Calculated properties

Compound & Space group & Case & Theory & Remark & Result \\
\hline
BiHf$_{2}$ & I4/mmm & - & HSE06 & - & ΔE$_{f}$ -0.16 eV atom⁻¹ \\
ordered CdS$_{0.4}$Se$_{0.6}$ & R3m & ε$_{biax}$ = +1% in the (0001) plane, all other strains zero & PET-OMat-S (machine-learned potential) & without LO-TO splitting & highest Γ-point phonon frequency 267 cm-1 \\